Computed values

PBEsol predicts that Sc₂Co₃Ga intermetallic (P6₃/mmc, hexagonal) has a mass per unit volume of 6.86 g/cm^3, a signed distance to the hull of all other phases (positive above) of -13 meV/atom and a DOS at EF of 0.89 per eV per atom.

r2SCAN predicts that Pb₂Gd₂₂O₃₅ (lead gadolinium oxide) (P2/m, monoclinic) has a mass per unit volume of 8.36 g/cm^3, a signed distance to the hull of all other phases (positive above) of 53 meV/atom and a cohesive energy per atom of 6.78 eV/atom.

vdW-DF-cx predicts that Rb₂Na₄Ba₆Sr₃Te₁₂ (P4/mmm, tetragonal) has a mass per unit volume of 4.58 g/cm^3 and a signed distance to the hull of all other phases (positive above) of 37 meV/atom.

r2SCAN predicts that Ca2Si (Fm-3m) has a mass per unit volume of 1.96 g/cm^3, a signed distance to the hull of all other phases (positive above) of -43 meV/atom and a cohesive energy per atom of 3.49 eV/atom. When Ca2Si (PbCl2 type, Pnma) is measured, the density is 2.17 g/cm³.

r2SCAN gives Hf2TiNbC4 (P2/m) a mass per unit volume of 9.78 g/cm^3, a signed distance to the hull of all other phases (positive above) of 23 meV/atom, a cohesive energy per atom of 7.75 eV/atom and a DOS at EF of 0.21 per eV per atom.

r2SCAN gives GeMo2O6 (P42/mnm) a mass per unit volume of 6.35 g/cm^3, a signed distance to the hull of all other phases (positive above) of 32 meV/atom and a cohesive energy per atom of 5.56 eV/atom.

r2SCAN predicts that Bi₁₂HfO₂₀ (bismuth hafnium oxide) (I23, cubic) has a mass per unit volume of 9.24 g/cm^3, a signed distance to the hull of all other phases (positive above) of 24 meV/atom and a cohesive energy per atom of 4.23 eV/atom.

r2SCAN gives K₂Sn₂O₃ (potassium tin oxide) (I2₁3, cubic) a mass per unit volume of 4.13 g/cm^3, a signed distance to the hull of all other phases (positive above) of -54 meV/atom and a cohesive energy per atom of 3.96 eV/atom. In experiments on K2Sn2O3 (rhombohedral, R-3m), the density is 3.98 g/cm³.